Q: What does r2SCAN meta-GGA give for Rh2NiSb (Pmmn, No. 59)?
A: The ΔH_f is -0.23 eV/atom.

Q: What does r2SCAN meta-GGA give for Ga4Al2Sn (P-1, No. 2)?
A: The mean Bader charge on gallium atoms is -0.34 e, the mean Bader charge on aluminum atoms is 0.61 e and the mean Bader charge on tin atoms is 0.12 e.

Q: What does r2SCAN meta-GGA give for BaLaRh2In4 (Amm2)?
A: The small-sphere absorption in water over the 400–700 nm range is 15 μm²/μm³ and the small-sphere absorption in water over the 700–1350 nm range is 6.8 μm²/μm³.

Task: estimate the r2SCAN meta-GGA result for Sr2AgGa4Ge3 (P-4m2).
Answer: Re(ε) at 633 nm -5.8 and imaginary permittivity ε″ at 633 nm 26

Task: estimate the r2SCAN meta-GGA result for Sr2IrNbO6 (C2/m, No. 12).
Answer: electron effective mass 0.53 m_e

Task: estimate the r2SCAN meta-GGA result for SrMg5Sn2 (Immm, No. 71).
Answer: C44 25.0 GPa, C55 33.1 GPa and C66 24.7 GPa

Q: What does r2SCAN meta-GGA give for CuNiSe4 (C2/m)?
A: The CIE L* is 87, the colour parameter a* is -1, the CIE b* is 6 and the CIELAB chroma C* is 6.

Q: What does r2SCAN meta-GGA give for Fe4Rh3Pt (Pmma, No. 51)?
A: The DOS at E_F with SOC is 0.77 per eV per atom and the cohesive energy per atom with spin-orbit coupling (SOC) is 5.13 eV/atom.

Q: What does r2SCAN+U shifted to the HSE06 gap give for Ti2V(PO4)3 (R-3c, No. 167)?
A: The calculated absorption threshold measured from the band-gap energy is 0.01 eV, the threshold energy for direct absorption of 10 per micrometer is 0.46 eV, the direct absorption coefficient at 589 nm is 0.00 per μm and the ideal solar conversion efficiency of a 0.5 micron thick PV cell without phonon-assisted absorption is 4.0 %.

Q: What does r2SCAN shifted to the HSE06 gap give for delta-Tm2S3 (P21/m)?
A: The refractive index for 589 nm light polarised parallel to the c-axis is 2.56, the index of refraction for b-polarized light (589 nm) is 2.58 and the refractive index along a* (λ = 589 nm) is 2.60.

Q: What does r2SCAN meta-GGA give for LaZrIn2 (Pmmm, No. 47)?
A: The In–In nearest-neighbor distance is 3.04 Å, the NN Zr–In separation is 3.15 Å and the La–La nearest-neighbor distance is 3.28 Å.

Q: What does r2SCAN+rVV10 give for FrSnAs (P6_3mc, No. 186)?
A: The absolute value of the nuclear quadrupole coupling constant of arsenic is 67.7 MHz and the As NQR frequency ν_NQR (highest line) is 33.9 MHz.

Q: What does r2SCAN meta-GGA give for Mg8Ni (I4/mmm, No. 139)?
A: The CIE L* is 92, the colour parameter a* is 0.00, the CIE b* is -1 and the CIELAB chroma C* is 1.

Q: What does r2SCAN meta-GGA give for Sr3Zn11 (Immm, No. 71)?
A: The number of electrons in occupied 3d states per Zn atom is 10 and the occupied Zn 3d band center relative to the Fermi level is -7.47 eV.

Task: estimate the HSE06 hybrid DFT result for CsAg2TcCl8 (P-1, No. 2).
Answer: calculated minimum direct energy gap 0.60 eV

Q: What does r2SCAN meta-GGA give for SrAuAl2 (Cmcm, No. 63)?
A: The DOS at E_F is 0.54 per eV per atom.

Q: What does r2SCAN meta-GGA give for Sc8Co2In (Imm2, No. 44)?
A: The Sc-3d N(E_F) per eV per Sc atom is 0.55, the Co-3d N(E_F) per eV per Co atom is 0.24, the In-5s N(E_F) per eV per In atom is 0.011 and the In-5p N(E_F) per eV per In atom is 0.18.

Task: estimate the r2SCAN meta-GGA result for NbVPt14 (P4/mmm, No. 123).
Answer: net magnetic moment μ 0.00 Bohr magnetons per atom

Q: What does r2SCAN meta-GGA give for Sc4NbGa3 (I4/mcm, No. 140)?
A: The cell volume per atom is 19.3 Å3/atom.

Task: estimate the r2SCAN meta-GGA result for Np2PuO6 (Immm, No. 71).
Answer: electron effective mass along the b axis 5.0 m_e, electron mass parallel to the a-axis 9.9 m_e and effective electron mass in the c direction 13 m_e

Task: estimate the HSE06 hybrid DFT result for CsBaSbF6 (P3, No. 143).
Answer: calculated band gap 6.34 eV

Q: What does r2SCAN meta-GGA give for NaBi(CO3)2 (Pmc2_1, No. 26)?
A: The m*_DOS (electrons) is 1.6 m_e, the effective density of states for electrons at room temperature is 5e+19 cm⁻³, the E_CB2 − E_CB1 is 0.16 eV, the hole effective mass is 4.3 m_e, the DOS effective mass m*_DOS (holes) is 5.2 m_e and the N_v at room temperature is 3e+20 cm⁻³.

Task: estimate the r2SCAN meta-GGA result for Mn2NiSb6 (P-31m).
Answer: plasma frequency ω_p 2.57 eV, root-mean-square Fermi velocity 3.83 ×10⁵ m/s, figure of merit ρ_0λ 30.1 ×10⁻¹⁶ Ω m², plasma frequency along the direction where it is lowest 2.43 eV, maximum Drude plasma frequency 2.84 eV and electrical resistivity times electron mean free path (ρ·λ) for transport along the best axis 24.4 ×10⁻¹⁶ Ω m²

Q: What does r2SCAN meta-GGA give for Sc2TaCo9 (R-3m)?
A: The absolute value of the nuclear quadrupole coupling constant of tantalum is 1777 MHz and the Ta NQR frequency ν_NQR (highest line) is 381 MHz.

Task: estimate the r2SCAN+rVV10 result for Li2HgCdI6 (R3, No. 146).
Answer: calculated minimum direct energy gap 2.13 eV and calculated E_gap with SO coupling 1.85 eV

Q: What does r2SCAN+U give for Tl3MoF6 (R-3m, No. 166)?
A: The Tl-site V_zz is -11.1 ×10²¹ V/m² and the η_Q(Tl) is 0.65.

Q: What does r2SCAN+rVV10 give for La3Sb2As (Immm, No. 71)?
A: The absolute value of the nuclear quadrupole coupling constant of arsenic is 15.5 MHz and the As NQR frequency ν_NQR (highest line) is 7.81 MHz.

Task: estimate the r2SCAN meta-GGA result for Mg14ZnGa (Amm2, No. 38).
Answer: Re(ε) at 633 nm -34 and imaginary permittivity ε″ at 633 nm 13

Q: What does r2SCAN meta-GGA give for MgAg2Ga2 (R-3m, No. 166)?
A: The mean Bader atomic volume of magnesium is 6.4 Å3, the mean Bader atomic volume of silver is 20.8 Å3 and the mean Bader atomic volume of gallium is 20.4 Å3.

Q: What does r2SCAN meta-GGA give for Sc8SiAs3Te4 (R-3m, No. 166)?
A: The Si-site V_zz is 0.32 ×10²¹ V/m², the η_Q(Si) is 0.00, the As-site V_zz is 0.19 ×10²¹ V/m², the η_Q(As) is 0.51, the absolute value of the nuclear quadrupole coupling constant of arsenic is 1.45 MHz and the As NQR frequency ν_NQR (highest line) is 0.759 MHz.

Q: What does r2SCAN meta-GGA give for Ta2Mo (Cmcm, No. 63)?
A: The mean Bader atomic volume of tantalum is 16.6 Å3 and the mean Bader atomic volume of molybdenum is 18.1 Å3.

Q: What does r2SCAN meta-GGA give for Y2CoIrGa (Imm2, No. 44)?
A: The NN Co–Ir separation is 2.44 Å, the NN Co–Ga separation is 2.53 Å and the NN Y–Co separation is 2.87 Å.